With GGA-PBEsol, we obtain for MgZn4O5 in I-4m2 a lowest optical phonon at the zone centre (negative if imaginary) of 86.30 cm⁻¹.

Calculations on MgAs₂ in I4₁22 with r2SCAN meta-GGA yield a lowest optical phonon at the zone centre (negative if imaginary) of 84.87 cm⁻¹, a mean lattice thermal conductivity at 300 K of 6.910 W/(m K), a lattice thermal conductivity across the c axis at 300 K of 5.961 W/(m K), a lattice thermal conductivity along the c axis at 300 K of 8.808 W/(m K) and a mean lattice thermal conductivity at 300 K with a single isotope of each element of 6.975 W/(m K).

With HSE06 hybrid DFT, we obtain for Zn₂InNO₂ in Cmc2₁ a lowest optical phonon at the zone centre (negative if imaginary) of 94.23 cm⁻¹.

Calculations on Sr₂ZnS₂F₂ in P4̄m2 with HSE06 hybrid DFT yield a lowest optical phonon at the zone centre (negative if imaginary) of 84.68 cm⁻¹.

Calculations on Au₂AgIn₂Sn in P4̄m2 (-2.25% biaxial strain in the (001) plane) with GGA-PBEsol yield a lowest optical phonon at the zone centre (negative if imaginary) of 41.02 cm⁻¹.

Calculations on Sb₂Te₂Se in Immm with GGA-PBEsol yield a lowest optical phonon at the zone centre (negative if imaginary) of 20.38 cm⁻¹.

Calculations on VZr2S3Se3 in P3m1 with rVV10 yield a lowest optical phonon at the zone centre (negative if imaginary) of -80.88 cm⁻¹.

With r2SCAN meta-GGA, we obtain for MgSe (magnesium selenide) in R3m a lowest optical phonon at the zone centre (negative if imaginary) of 44.89 cm⁻¹, a mean electronic relative permittivity of 4.238, a long-wavelength refractive index (mean over directions) of 2.059 and a birefringence (extraordinary less ordinary index) of 0.011. As measured, MgSe (rock salt, Fm-3m) has an electronic permittivity of 5.9 and a refractive index of 2.44 (at 589 nm).

With PET-OMAD-S (machine-learned potential), we obtain for Ga₂Al₂N₃P in Cmm2 a lowest optical phonon at the zone centre (negative if imaginary) of 142.8 cm⁻¹.

Calculations on 9R perovskite barium metasilicate (-1.5% uniaxial strain along [1-100]) with GGA-PBEsol yield a lowest optical phonon at the zone centre (negative if imaginary) of 106.3 cm⁻¹, a mean electronic relative permittivity of 3.984 and a long-wavelength refractive index (mean over directions) of 1.996. As measured, unstrained BaSiO3 (P212121) has a refractive index of 1.67.

With GGA-PBEsol, we obtain for Mo₄CuGa in I422 a lowest optical phonon at the zone centre (negative if imaginary) of 115.8 cm⁻¹, a resistivity from phonons at 300 K (in the basal plane) of 98.67 μΩ cm, a resistivity from phonons at 300 K (along c) of 58.79 μΩ cm, an electron-phonon coupling constant λ of 0.467 and an electrons' mean free path at 300 K of 3.073 nm.

Calculations on Ga2O3 in Ia-3 with SevenNet-l3i5 (machine-learned potential) yield a lowest optical phonon at the zone centre (negative if imaginary) of 132.0 cm⁻¹.